{"formula": "O dangling bond (backed by one Si) with added F near the interface of SiO2 on Si(001) (model 3)", "case": "5.4 Å into the amorphous SiO2 from interface 1", "xc": "hybrid DFT (HSE06)", "remark": "one site in one model; one charge is only metastable; a lower structure may be missing; the passivant doesn't stay bonded at the defect; the defect moves or rebonds away from this site; this method missed its lab check", "thermodynamic transition level ε(0/-1) relative to the Si valence band maximum [eV]": -0.50, "thermodynamic transition level ε(-1/-2) relative to the Si valence band maximum [eV]": 1.46}